{"compound": "the reaction AlH2(acac)* → AlH(acac)* + H* on Al/Ru-terminated RuAl(110)", "system": "acac: acetylacetonate", "method": "rev-vdW-DF2", "remark": "this method missed its lab check; the top lies below the separated reactants or products", "energy barrier for the surface reaction from the adsorbed initial state [eV]": 0.05, "apparent activation barrier, referenced to the gas-phase reactant [eV]": -3.72}
{"compound": "N2O* dissociation to N2* + O* on CH2CHCH2/Mo(110) with 2.7 CH2CHCH2 species/nm²", "system": "cell cross-section 1.12 nm^2", "method": "RPBE//rev-vdW-DF2", "remark": "an adsorbed state may be short-lived; it may split as it lands", "energy barrier for the surface reaction from the adsorbed initial state [eV]": 0.00}
{"compound": "RhCl(PF3)2* → RhCl(PF3)* + PF3* on Rh(111) precovered with 12.7 H atoms/nm²", "system": "cell cross-section 1.57 nm^2", "method": "rev-vdW-DF2", "remark": "this method missed its lab check on clean surfaces' barriers; the barrier may be too high, as the path starts above the reactants' lowest state", "energy barrier for the surface reaction from the adsorbed initial state [eV]": 0.63, "apparent activation barrier, referenced to the gas-phase reactant [eV]": -2.31, "change in apparent activation energy relative to the clean surface, both measured from the gas phase [eV]": 0.89}
{"compound": "the reaction Co(tmeda)Cl2* → Co(CH3N(CH2)CH2CH2N(CH3)CH3)Cl2* + H* on Si-terminated CoSi2(111) precovered with 8.1 Cl per nm²", "system": "1.49 nm² cell, tmeda: tetramethylethylenediamine", "method": "rev-vdW-DF2", "remark": "this method missed its lab check on clean surfaces' barriers; the surface itself rearranges; the barrier may be far too high, as the path may not begin at the reactant's lowest pose", "energy barrier for the surface reaction from the adsorbed initial state [eV]": 2.42}
{"compound": "H abstraction from N2H4* forming NH2NH* and H* on Ir(111) functionalized with 3.1 acac per nm²", "system": "1.61 nm² cell, acac: acetylacetonate", "method": "optB88-vdW//rev-vdW-DF2", "remark": "the same calculation in rev-vdW-DF2 missed its lab check on clean surfaces' barriers; the layer rearranges into a higher form than its reference, and a lower one may exist; the layer has a lower arrangement that the search missed; the barrier may be too high, as the path starts above the reactants' lowest state; the search may have missed a lower arrangement of the layer", "energy barrier for the surface reaction from the adsorbed initial state [eV]": 1.02}
{"compound": "the reaction SiI2* → SiI* + I* on Si-terminated HfSi(210) (axes b < c < a)", "method": "optB88-vdW//rev-vdW-DF2", "remark": "the same calculation in rev-vdW-DF2 missed its lab check", "energy barrier for the surface reaction from the adsorbed initial state [eV]": 0.13, "apparent activation barrier, referenced to the gas-phase reactant [eV]": -3.05}
{"compound": "the reaction N2O* → N2* + O* on Ru(0001) precovered with 1.9 (Cp) per nm²", "system": "1.59 nm² cell", "method": "r2SCAN+rVV10//rev-vdW-DF2", "remark": "the same calculation in rev-vdW-DF2 missed its lab check on clean surfaces' barriers", "energy barrier for the surface reaction from the adsorbed initial state [eV]": 0.18, "activation barrier for the back reaction starting from separately adsorbed products [eV]": 2.97, "apparent activation barrier, referenced to the gas-phase reactant [eV]": -1.55}
{"compound": "the reaction CH3C(C)CH2* → CH2C(C)CH2* + H* on Al-terminated D023-ZrAl3(110)", "method": "r2SCAN+rVV10//rev-vdW-DF2", "remark": "the same calculation in rev-vdW-DF2 missed its lab check", "energy barrier for the surface reaction from the adsorbed initial state [eV]": 1.13}
{"compound": "the reaction CoCl2* → CoCl* + Cl* on Co/Si-terminated CoSi(100) precovered with 13.7 Si per nm²", "system": "1.17 nm² cell", "method": "RPBE//rev-vdW-DF2", "remark": "it may split as it lands; the saddle has no imaginary mode on a rigid slab; the top lies below the separated reactants or products", "energy barrier for the surface reaction from the adsorbed initial state [eV]": -0.03}
{"compound": "Al(CH3CH(CH2)CH3)F(ad) dissociation to AlF(ad) + CH3CH(CH2)CH3(ad) over NiAl(100) with Al termination", "method": "rev-vdW-DF2", "remark": "this method missed its lab check; the saddle has no imaginary mode on a rigid slab; the barrier may be too low, as DFT didn't follow the whole path", "energy barrier for the surface reaction from the adsorbed initial state [eV]": 0.38}
{"compound": "CH2CC(a) → CHCC(a) + H(a) on HfN(100)-Hf/N", "method": "r2SCAN+rVV10//rev-vdW-DF2", "remark": "the same calculation in rev-vdW-DF2 missed its lab check", "energy barrier for the surface reaction from the adsorbed initial state [eV]": 1.27}
{"compound": "reaction Cu(Me-amd)* → Cu* + Me-amd* on Al/Cu-terminated θ-CuAl2(101)", "system": "Me-amd: N,N'-dimethylacetamidinate", "method": "rev-vdW-DF2", "remark": "this method missed its lab check", "energy barrier for the surface reaction from the adsorbed initial state [eV]": 0.39, "apparent activation barrier, referenced to the gas-phase reactant [eV]": -4.38}
{"compound": "reaction TiCp2* → Ti(cyclo[CCHCHCHCH])(Cp)* + H* on Si/Ti-terminated Ti5Si3(0001)", "method": "RPBE//rev-vdW-DF2", "remark": "the program warned about an electronic state", "energy barrier for the surface reaction from the adsorbed initial state [eV]": 0.55}
{"compound": "decomposition of surface-bound CFO to surface-bound CF and oxygen adatom on Pt(111)", "method": "RPBE//rev-vdW-DF2", "energy barrier for the surface reaction from the adsorbed initial state [eV]": 2.63}
{"compound": "MoO2Cl2* ⟶ MoO2Cl* + Cl* on a 7.4 nm⁻² Cl-precovered, Si-terminated Mo3Si(110) surface", "system": "cell cross-section 1.35 nm^2", "method": "RPBE//rev-vdW-DF2", "remark": "the layer rearranges into a higher form than its reference, and a lower one may exist; the barrier may be too high, as the path starts above the reactants' lowest state; the saddle is mainly another motion than the bond's breaking; the reactant is unbound in this method, so this means little", "energy barrier for the surface reaction from the adsorbed initial state [eV]": 1.53}
{"compound": "reaction Mo(CH3C(CH2)(CH3)N)((CH3)3CN)* → Mo((CH3)3CN)* + CH3C(CH2)(CH3)N* on Si-terminated Mo5Si3(110)", "method": "rev-vdW-DF2", "remark": "this method missed its lab check", "energy barrier for the surface reaction from the adsorbed initial state [eV]": 1.18}
{"compound": "reaction iPr-amd* → CH3CH(CH3)NCCH3* + CH3CH(CH3)N* on Ni/Si-terminated NiSi(010) (axes b < a < c)", "system": "iPr-amd: N,N'-diisopropylacetamidinate", "method": "optB88-vdW//rev-vdW-DF2", "remark": "the same calculation in rev-vdW-DF2 missed its lab check", "energy barrier for the surface reaction from the adsorbed initial state [eV]": 0.75}
{"compound": "the reaction SiH3N(CH3)2* → SiH2N(CH3)2* + H* on Ru/Si-terminated CsCl-type RuSi(110) precovered with 3.1 PF3 per nm²", "system": "0.97 nm² cell", "method": "optB88-vdW//rev-vdW-DF2", "remark": "the same calculation in rev-vdW-DF2 missed its lab check on clean surfaces' barriers", "energy barrier for the surface reaction from the adsorbed initial state [eV]": 0.26, "apparent activation barrier, referenced to the gas-phase reactant [eV]": -1.21, "change in apparent activation energy relative to the clean surface, both measured from the gas phase [eV]": 0.62}
{"compound": "elementary step NH3* → NH2* + H* on CoAl(110) (Al/Co termination, AlCl precoverage 6.6 nm⁻²)", "system": "cell cross-section 0.91 nm^2", "method": "RPBE//rev-vdW-DF2", "energy barrier for the surface reaction from the adsorbed initial state [eV]": 1.20, "activation barrier for the back reaction starting from separately adsorbed products [eV]": 1.19, "change in apparent activation energy relative to the clean surface, both measured from the gas phase [eV]": 0.37}
{"compound": "CH2* → CH* + H* step on a η2-CuAl(001) slab with Al/Cu termination, Miller indices referred to axes b < c < a", "method": "rev-vdW-DF2", "remark": "this method missed its lab check", "energy barrier for the surface reaction from the adsorbed initial state [eV]": 1.59}